Calculated properties

crystal & symmetry & system & theory & remark & result \\
\hline
TiN(111), with a full layer of NH in the places of the next N & - & reaction N-TiCl3* + NH3 → N-TiCl2(NH2)* + HCl (co-reactant's ligand exchange; following N-H* + TiCl4 → N-TiCl3* + HCl; the grafted Ti is bonded to one N and two NH of the surface), surface cell area 0.93 nm² & transition-state theory on RPBE//r2SCAN+rVV10 & r2SCAN+rVV10 missed its lab check on barriers; a lower path may exist; the products lie above the transition state & lg(r/s⁻¹) per free surface site, gas → TS, 1 Torr, 100 °C -11.4; lg(r/s⁻¹) per free surface site, gas → TS, 1 Torr, 200 °C -8.3; lg(r/s⁻¹) per free surface site, gas → TS, 1 Torr, 300 °C -6.3; lg(r/s⁻¹) per free surface site, gas → TS, 1 Torr, 400 °C -4.8; log k (base 10, s⁻¹) referenced to the adsorbed state, T = 100 °C -4.4; log k (base 10, s⁻¹) referenced to the adsorbed state, T = 200 °C -0.8 \\
amorphous In-Zn oxide (In:Zn = 1:1) & - & O atom (bonded to 2 In and 2 Zn; 3.63 Å from the defect) at an O vacancy (charge 0; the missing O was bonded to 1 In and 3 Zn; nearest metals Zn at 1.4 Å, Zn at 1.8 Å, Zn at 1.9 Å, In at 2.3 Å and Zn at 3.0 Å) & LAK on r2SCAN geometries & such values missed their lab check; a learned potential made the glass & ¹⁷O NMR quadrupolar coupling parameter C_Q 2.17 MHz \\
quartz (silica) & No. 154 & Cu–C complex (Cu$_\text{i}$–C$_\text{O}$), q = +1, S = 1, approximate C1 symmetry & r2SCAN on HSE06 geometries & the ground state is unsure & integrated spin density summed over all C sites 1.12 electrons; integrated spin density summed over all Cu sites 0.54 electrons; integrated spin density summed over all O sites 0.29 electrons; integrated spin density summed over all Si sites 0.06 electrons \\
diamond cubic Si & Fd-3m & Ge on Si's site next to interstitial H, charge 0, spin 1/2, about C3v symmetry & hybrid DFT (HSE06) & this charge is never the stable one; probably depends on the cell's size & integrated spin density summed over all Ge sites 0.16 electrons; integrated spin density summed over all H sites 0.06 electrons; integrated spin density summed over all Si sites 0.78 electrons \\
ruthenium & - & vacancy-mediated Co diffusion on the Ru sublattice, path: the lowest for long-range travel & DFT (r2SCAN) & a rival form or path lies close; the same calculation in PBEsol missed its lab check & lowest principal component of the activation elastic dipole tensor, transition state minus the orientation average of the ground state (positive if the crystal expands) -0.2 eV; intermediate principal value of the saddle-point elastic dipole tensor relative to the orientation-averaged ground state (positive = expansive) 1.0 eV; largest eigenvalue of ΔP$_{ij}$ = P$_{ij}$(saddle) − ⟨P$_{ij}$(ground state)⟩ averaged over orientations (positive for lattice expansion) 12.1 eV \\
bare Ru(0001) vs. a-SiO$_{2}$ (4.1 OH/nm²) & - & initial uptake of AlCl3 after the inhibitor (dimethylamino)trimethylsilane (100 Pa; a layer with a one-molecule gap in each cell wherever it stays), p$_{precursor}$ = 10 Pa & transition-state theory on rev-vdW-DF2//r2SCAN+rVV10 (no better than guessing on published processes) & this method missed its lab check on sticking probabilities; first steps on ideal surfaces, not a film's selectivity; one patch of a glass that a learned potential made; the reference surface relaxed to a lower form; the slab has a lower form; this approach missed its lab check on selectivity; uptake on Ru(0001) may be too high; uptake on SiO2 may be too high & log10 of the uptake rate ratio of Ru(0001) to SiO$_{2}$ at 150 °C 0.0; log10 of the uptake rate ratio of Ru(0001) to SiO$_{2}$ at 250 °C 0.0 \\
bare Cu(111) slab & - & reaction Ru(tmm)(CO)3 → Ru(tmm)(CO)2* + CO* (Ru(tmm)(CO)3 = tricarbonyl(trimethylenemethane)ruthenium) at a full inhibitor layer of trichloro(propyl)silane (bound by Si(nPr)Cl3 → SiC3H7Cl2* + Cl*; 2.0 per nm²), less one molecule per cell,, surface cell area 1.48 nm², p = 10 Pa & transition-state theory on rev-vdW-DF2//r2SCAN+rVV10 & not checked against measurements; a higher saddle may lie on the way; the inhibitors move aside, over an unknown barrier; with estimated vibrations & E$_{a}$(from adsorbed state, 250 °C) in the Arrhenius rate law 0.47 eV; log10 of the rate constant from the adsorbed state in s⁻¹ at 250 °C 8.5; log10 of the backward rate constant (s⁻¹) at 250 °C 5.6; log10 of the forward turnover frequency in s⁻¹ at 250 °C, neglecting the reverse reaction 0.9 \\
unsupported (001) nanosheet comprising 4 cationic layers of t-ZrO$_{2}$ (P42/nmc) & - & bare slab, Miller indices for a 3.6 × 3.6 × 5.2 Å cell & one-shot HSE06 on r2SCAN+rVV10 orbitals and geometries & this method missed its lab check; the k-mesh can miss a band edge & ionisation energy I from bulk E$_{v}$ (mean of top and bottom faces) 8.71 eV \\
Ga and Y co-doped wurtzite AlN (12.5% and 12.5% of cation sites, respectively) & - & fully relaxed, single Al$_{36}$Ga$_{6}$Y$_{6}$N$_{48}$ SQS, single domain & hybrid DFT (HSE06) & not checked against measurements & stiffness matrix element C11 329 GPa; stiffness matrix element C12 137 GPa; stiffness matrix element C13 119 GPa; stiffness matrix element C33 303 GPa; stiffness matrix element C44 97 GPa \\
amorphous In-Ga-Zn oxide (In:Ga:Zn = 2:1:1) & - & Zn atom (neighbours O at 1.91, 1.93 and 1.99 Å; H at 1.73 Å; nearest metal Zn at 2.94 Å; 1.73 Å from the defect) at an O vacancy holding one H (charge -1; as H on metal; the missing O was bonded to 3 In and 1 Zn; nearest metals Zn at 1.9 Å, In at 2.2 Å, In at 2.2 Å, In at 2.8 Å and Zn at 3.5 Å) & HSE06 ΔSCF on r2SCAN geometries & not checked against measurements; a learned potential made the glass; it may ionize in a larger cell; metals trap two of the electrons, and in HSE06 such forms are almost never as stable as charge +1; without the cell's charged background, about 0.2 eV higher per unit of positive charge & ΔE$_{B}$(Zn 2p) with respect to the pristine-film Zn average 0.25 eV \\
Mo(CH$_{3}$NCH$_{2}$)* on the Mo/N-terminated β-Mo$_{2}$N(001) surface & - & - & r2SCAN+rVV10//rev-vdW-DF2 & the same calculation in rev-vdW-DF2 missed its lab check & ΔE$_{form}$ (ref. Mo(s), CH$_{4}$(g), NH$_{3}$(g), H$_{2}$(g)) 2.85 eV \\
IGZO & No. 10 & vacancy–vacancy complex (VO–VO), Ga and Zn ordered in rows, charge 0, on the O site with 2 Ga at 1.88 to 2.15 Å and 2 Zn at 1.97 Å, atom: Ga with 3 O at 1.90 to 1.95 Å, 1.6 Å from the defect & r2SCAN ΔSCF & such values missed their lab check, which had only other elements & Ga 2p core-level shift relative to the perfect crystal -0.36 eV; initial-state contribution to the Ga 2p core-level shift relative to the perfect crystal 0.26 eV; ΔE$_{B}$(Ga 2p) due to final-state effects (vs. the pristine host) -0.62 eV \\
tetragonal (P42/nmc) Hf0.5Zr0.5O2 with Mg on 3.12% of the cation sites and W on 3.12% of the cation sites & - & stress-free, one quasi-random Hf15Zr15MgWO64 cell & DFT-LDA & the same calculation in r2SCAN+rVV10 missed its lab check; the cell is held, and may deform if free; linear only in small fields; functionals disagree widely & average low-frequency dielectric constant at constant strain 49.7; smallest principal component of the clamped static dielectric tensor 20.1; intermediate principal value of the clamped static dielectric tensor 60.6; largest principal low-frequency dielectric constant, clamped (fixed strain) 68.3 \\
the gas-phase ion-pair formation e⁻ + HfCl2(NH3) → HfCl(NH3)⁺ + Cl⁻ + e⁻ & - & - & B2GP-PLYP-D3(BJ)//ωB97X-D3(BJ) & not checked against measurements & thermodynamic energy threshold E$_{thr}$ at 0 K 7.26 eV \\
phosphorus-doped 4H-SiC (P6_3mc) with [P_C] = 3.8×10²⁰ cm⁻³ (0.781% of that sublattice) & - & dopants: neutral and periodic, site: quasi-cubic, neighbors: 4 Si, lattice: undoped r2SCAN, site symmetry: 3m, SOC: off & TASK on r2SCAN geometries & not checked against measurements; another form is close in energy, and other methods may prefer it & dopant-induced shift of the lowest CBM sublevel -0.107 eV; spectral weight carried by the lowest level arising from the conduction-band-edge splitting 26 %; conduction band edge shift ΔE$_{c}$ on doping (second-lowest split level) -0.028 eV; spectral weight of the second-lowest level formed by splitting of the conduction band edge E$_{c}$ 66 % \\
[PdCl(OH)(H$_{2}$O)$_{2}$]⁰(aq) & - & four-coordinate square planar, total spin 0 & ωB97M-V/SMD//B3LYP-D4 with no outer waters & - & E$_{HOMO}$ -9.478 eV; E$_{LUMO}$ (possibly a diffuse state) -0.121 eV; continuum solvation free energy ΔG$_{solv}$ -123.1 kJ/mol; electric dipole moment (μ) 10.42 D \\
gas-phase dissociation RhH(CO)4⁻ (rearranged) → RhH(CO)3⁻ + CO & - & - & ωB97M-V//ωB97X-D3(BJ) & not checked against measurements & dissociation energy (T = 0 K) 0.00 eV \\
IrOF$_{4}$ → IrOF$_{3}$ + F (gas phase) & - & - & ωB97M-V//ωB97X-D3(BJ) & not checked against measurements & dissociation energy at 0 K 2.50 eV \\
hydroxylated m-HfO$_{2}$(-111) slab with 2.3 singly coordinated and 2.3 bridge-bonded OH groups per nm² of surface & - & C atom (bonded to 3 H and N; one of 6 alike) of intact adsorbed ZrCp(NMe2)3, adsorption density 0.76 nm⁻² & HSE06 ΔSCF on r2SCAN+rVV10 geometries & not checked against measurements & carbon 1s binding energy minus that of carbon bonded to 3 hydrogen atoms and one nitrogen atom in gaseous ZrCp(NMe2)3 -0.07 eV \\
the gas-phase reaction SeMeI → SeMe + I & - & - & a collision-limit estimate on PBE0-D3(BJ) & not checked against measurements; spin-orbit coupling is treated only roughly & log10 k$_{∞}$ (s⁻¹), upper bound, 200 °C -3.9; log10 k$_{∞}$ (s⁻¹), upper bound, 300 °C -0.5; log10 k$_{∞}$ (s⁻¹), upper bound, 400 °C 1.9 \\
β-ZrF$_{4}$(100) plus one ZrF$_{4}$ formula unit & - & reaction Zr(hfac)4* → Zr(hfac)4(g) at the added Zr atom (originally bonded to 6 F), surface unit cell of 1.54 nm² & ωB97M-V//r2SCAN+rVV10 & not checked against measurements; a state may be metastable; crowded by its periodic images & energy change on desorption of the etch product 2.24 eV \\
free pair of neutral zinc and tungsten atoms & - & ΔE = E$_{pair}$ − ΣE_atom, lowest electronic state identified & scalar-relativistic r2SCAN & not checked against measurements; lacks spin-orbit coupling, which matters here & V(r = 1 Å) 160.9 eV; V(r = 1.1 Å) 101.2 eV; V(r = 1.2 Å) 64.45 eV; V(r = 1.3 Å) 41.73 eV; V(r = 1.4 Å) 27.33 eV; V(r = 1.5 Å) 18.07 eV \\
cubic indium oxide & - & C–C complex (CO–CO), charge-state-specific ground-state geometry & hybrid DFT (HSE06) & not checked against measurements & lowest of the three principal elastic dipole components, charge +4, Fermi level pinned to the VBM (positive = lattice dilation) 22.6 eV; intermediate principal value of the elastic dipole tensor (positive = expansive) for charge state +4, Fermi level at the VBM 23.7 eV; highest elastic dipole principal value for the defect with charge +4, Fermi level at the top of the valence band (expansion positive) 27.1 eV \\
gas-phase reaction Te(OiPr)2 + H2O → Te(OH)(OiPr) + iPrOH & - & - & transition-state theory on PBE0-D3(BJ) & not checked against measurements; the barrier from the reactants' complex may be much higher & decadic logarithm of the rate per molecule (s⁻¹) at T = 200 °C with 100 Pa of the co-reactant -4.0; decadic logarithm of the rate per molecule (s⁻¹) at T = 300 °C with 100 Pa of the co-reactant -2.9; decadic logarithm of the rate per molecule (s⁻¹) at T = 400 °C with 100 Pa of the co-reactant -2.1 \\